Q: What does r²SCAN give for KHSi2O5 [Pnma]?
A: The rigidity modulus is 25.0 GPa, the E is 61.7 GPa, the ν is 0.23, the density is 2.43 g cm⁻³, the bulk modulus under hydrostatic loading is 37.2 GPa and the universal anisotropy is 0.57.
Measurements on KHSi2O5 (phase not stated) find a density of 2.417 g/cm³ (288 K).

Q: What does r2SCAN+rVV10 give for K<sub>3</sub>Cu<sub>3</sub>Nb<sub>2</sub>S<sub>8</sub> [#15]?
A: The rigidity modulus is 11.2 GPa, the E is 28.4 GPa, the ν is 0.27, the density is 3.20 g cm⁻³, the bulk modulus under hydrostatic loading is 17.0 GPa and the universal anisotropy is 3.2.

Task: estimate the r²SCAN result for Ca<sub>4</sub>Ni<sub>4</sub>Ge<sub>3</sub> [#63].
Answer: rigidity modulus 33.4 GPa, E 87.3 GPa, ν 0.30, density 4.82 g cm⁻³, bulk modulus under hydrostatic loading 73.4 GPa and universal anisotropy 0.85

Task: estimate the r²SCAN result for TiMnRuGe [#119].
Answer: rigidity modulus 61.4 GPa, E 164 GPa, ν 0.34, density 8.18 g cm⁻³, bulk modulus under hydrostatic loading 169 GPa and universal anisotropy 2.6

Q: What does r²SCAN give for CaRhIn [#189]?
A: The rigidity modulus is 29.9 GPa, the E is 79.9 GPa, the ν is 0.34, the density is 6.62 g cm⁻³, the bulk modulus under hydrostatic loading is 80.6 GPa and the universal anisotropy is 0.40.

Q: What does r²SCAN give for SrCaPd2 [P4/mmm]?
A: The rigidity modulus is 20.1 GPa, the E is 53.5 GPa, the ν is 0.33, the density is 6.03 g cm⁻³, the bulk modulus under hydrostatic loading is 52.8 GPa and the universal anisotropy is 0.08.

Task: estimate the r²SCAN result for Ti<sub>3</sub>Ta<sub>2</sub>Al<sub>3</sub> [#71].
Answer: rigidity modulus 55.0 GPa, E 146 GPa, ν 0.32, density 7.31 g cm⁻³, bulk modulus under hydrostatic loading 138 GPa and universal anisotropy 6.1

Q: What does r²SCAN give for YGa<sub>3</sub>Si [#12]?
A: The rigidity modulus is 38.7 GPa, the E is 98.3 GPa, the ν is 0.27, the density is 5.58 g cm⁻³, the bulk modulus under hydrostatic loading is 69.9 GPa and the universal anisotropy is 0.70.

Q: What does r²SCAN give for ordered Hg<sub>0.25</sub>Zn<sub>0.75</sub>S [#215]?
A: The rigidity modulus is 27.9 GPa, the E is 74.2 GPa, the ν is 0.33, the density is 5.18 g cm⁻³, the bulk modulus under hydrostatic loading is 73.0 GPa and the universal anisotropy is 0.84.

Q: What does r²SCAN give for Ag4MgO6 [R-3m]?
A: The rigidity modulus is 16.4 GPa, the E is 45.4 GPa, the ν is 0.38, the density is 5.22 g cm⁻³, the bulk modulus under hydrostatic loading is 62.4 GPa and the universal anisotropy is 5.9.

Task: estimate the r2SCAN+rVV10 result for C12H14N2O3 [P-1].
Answer: rigidity modulus 4.7 GPa, E 12.7 GPa, ν 0.35, density 1.49 g cm⁻³, bulk modulus under hydrostatic loading 12.9 GPa and universal anisotropy 3.7

Task: estimate the r²SCAN result for YCoSn<sub>2</sub> [#63].
Answer: rigidity modulus 43.6 GPa, E 112 GPa, ν 0.28, density 7.72 g cm⁻³, bulk modulus under hydrostatic loading 85.2 GPa and universal anisotropy 0.84